DFT results

Ni3Zr8IrN8Se8 (#166)
functional: r²SCAN
remark: the magnetic order is undecided
highest magnetic moment on any atom: 1.29 μ_B
net magnetization: 0.14 T
absolute spin polarisation at the Fermi level: 76 %
energy of the lowest non-ferromagnetic order relative to the ferromagnetic state: 0.0 meV per magnetic atom

Ni5Mo9O32 (#3)
functional: r²SCAN+U+rVV10
E_form: -1.75 eV/atom

Tl2Ag5In5(SO4)12 (P2/m)
functional: HSE06
E_form: -1.33 eV/atom

Cd2Sb2AsI (#15)
functional: r²SCAN
ion-clamped dielectric constant (r²SCAN): 11.26

BaZnOTe (#186)
functional: HSEsol
theoretical Eg^dir: 2.98 eV
theoretical fundamental gap including spin–orbit effects: 2.70 eV
theoretical density: 5.74 g/cc
E_hull (compound itself excluded from the hull): 28 meV atom⁻¹

B20 PtGa, (110)-oriented surface
functional: r²SCAN
specific surface energy: 1.31 J/m^2

Cs3CuWS5 (#11)
functional: r²SCAN+rVV10
theoretical energy band gap: 0.68 eV

Co8Ir15Zn9 (#156)
functional: r²SCAN
highest magnetic moment on any atom: 2.14 μ_B
absolute spin polarisation at the Fermi level: 24 %
energy of the lowest non-ferromagnetic order relative to the ferromagnetic state: 7 meV per magnetic atom

Na3Ta7O19 (#176), non-spin-polarized
functional: r²SCAN
V/N: 11.9 Å^3/atom

Pd3Pb (#221)
functional: r²SCAN
magnetic moment per atom: 0.00 μ_B/atom

BaAg7FeV7F48 (C2/m)
functional: r²SCAN
E_form: -2.59 eV/atom

Hf17Ge18 (#4)
functional: PBEsol
theoretical density: 11.34 g/cc
E_hull (compound itself excluded from the hull): 41 meV atom⁻¹
N(EF): 0.32 per eV per atom

CaZn4Al10Te20 (I-4)
functional: the study of doping limits (r²SCAN, against HSE06's band edges)
p-type Fermi-level pinning energy above the valence-band maximum: 1.56 eV
EC − EF at the n-type doping limit: 1.01 eV
lower of the n-type and p-type doping limits: 1.01 eV

Ti3Co4Cu (#166)
functional: r²SCAN
theoretical density: 7.35 g/cc
E_hull (compound itself excluded from the hull): 29 meV atom⁻¹
atomisation energy per atom: 4.88 eV/atom
N(EF): 0.43 per eV per atom

ordered Ba1.5Sr1.5InIrO6 (#155), (11-20)-oriented surface
functional: r²SCAN
specific surface energy: 0.88 J/m^2

CuMnS2 (#12), (11-3)-oriented surface
functional: r²SCAN
workfunction: 5.55 eV

In6Al6SbAs11 (#1), H at an interstitial site
functional: the study of a defect (r²SCAN+rVV10, against HSE06's band edges)
ΔHf of the defect at EF = E_VBM + Eg/2 in its most favorable growth limit: 1.79 eV

ordered NaMg2In0.8Ga0.2Te4 (#4), (10-2)-oriented surface
functional: r²SCAN+rVV10
remark: may be polar
specific surface energy: 0.42 J/m^2

Ba3VSe5 (#140)
functional: r²SCAN+D4
remark: the magnetic order is undecided
magnetic moment per atom: 0.11 μ_B/atom

Hf4Sn2N3 (#166)
functional: r²SCAN
theoretical energy band gap: 0.00 eV

Zr4NbMo12SbO48 (#143)
functional: r²SCAN+rVV10
theoretical density: 4.17 g/cc
atomisation energy per atom: 6.06 eV/atom

A15 V3Si (#223), elements: metals
functional: r²SCAN
E_form of the lowest-energy stoichiometric antisite pair: 1.49 eV

Cs3TaO4 (Pnma)
functional: HSE06
theoretical Eg^dir: 5.17 eV
theoretical fundamental gap including spin–orbit effects: 5.16 eV

CsAsSeS5 (#31)
functional: Slack's formula on r²SCAN+rVV10's elastic constants
κL (Slack, 300 K): 0.1 W/m-K

Co4Sc3Cr2V3O16 (#3), (001)-oriented surface
functional: r²SCAN
VBM depth below vacuum: 3.96 eV

PdPt3Sc4O14 (#166)
functional: PBEsol
V/N: 10.7 Å^3/atom

TiNbAl2 (#139)
functional: r²SCAN
average vacancy-set energy: 2.11 eV

Ta4AgSe2 (#139)
functional: r²SCAN+rVV10
bulk modulus B0: 123 GPa

YMnSi (#129)
functional: r²SCAN
theoretical density: 4.92 g/cc
E_hull (compound itself excluded from the hull): -16 meV atom⁻¹
atomisation energy per atom: 4.68 eV/atom
N(EF): 0.37 per eV per atom

NaY2S3 (#194)
functional: r²SCAN
G-modulus: 31 GPa
Young modulus: 79 GPa

VMo2Si6 (#71)
functional: OFR2
magnetic moment per atom: 0.00 μ_B/atom

Li3Y7Ge2S8 (P1)
functional: r²SCAN
V/N: 22.1 Å^3/atom